Calculated properties

[DFT (r2SCAN)] alpha-PbO2-type GeO2 (Pbcn) (remark: doubtful: it includes the strain energy of another functional's geometry): formation energy from the elements = -1.78 eV per atom; vs observed: GeO2 (amorphous): formation enthalpy -129.08 kcal/mol
[DFT-PBE] Sn₃Ge₃As₈ (R3̄m, #166): formation energy from the elements = 0.19 eV per atom
[PET-OMAD-S (machine-learned potential)] ScAl₄GaN₆ (P3m1, #156): B0 = 182 GPa
[DFT-PBEsol] Ca₅CdO₆ (Cm, #8), -0.75% axial strain in the [100] direction: cell parameter a = 11.58 Å, unit-cell edge length b = 3.968 Å, unit-cell parameter c = 8.273 Å, ρ = 3.573 g/cm^3, mean NN distance = 2.266 Å, d_min(Ca–first shell) = 2.259 Å
[SevenNet-0 (machine-learned potential)] GaBP2 (P-4m2), on the lattice of InBP2 (remark: without LO-TO splitting): highest Γ-point phonon frequency = 570 cm-1
[DFT-PBE] Mg₂C₂O₃S₃ (C2, #5): formation energy from the elements = -1.09 eV per atom
[PET-OMat-S (machine-learned potential)] Li₂NiTiS₄ (P2/m, #10): formation energy from the elements = -1.05 eV per atom
[DFT-PBE] MnFe₂ (Fmmm, #69), shear strain of +3% between the [001] and [100] directions: magnetic moment per atom = 1.72 Bohr magnetons per atom